DFT results

Cu (copper) (#225), random substitution of copper by arsenic, c = 2.9/100 per lattice site; DFT (PBEsol); shortest As–As distance: 2.89 angstrom; shortest As–Cu distance: 2.43 angstrom; shortest Cu–Cu distance: 2.44 angstrom